DFT results

We ran PBEsol on Ba2Ga2Al2Se3S5 in P1 and found that its direction-averaged hole mass mh (harmonic mean) is 0.669 m_0, its arithmetic mean of the Voigt and Reuss shear moduli is 17.86 GPa, its polycrystalline Young's modulus (Hill) is 45.35 GPa, its highest Gamma-point phonon wavenumber of the calculated cell is 458.0 cm-1, its ΔH_mix relative to BaGaAlS₄ (P4/nbm) and BaGaAlSe₄ (P4/nbm) is 5.263 meV/atom and its ν_VRH is 0.270.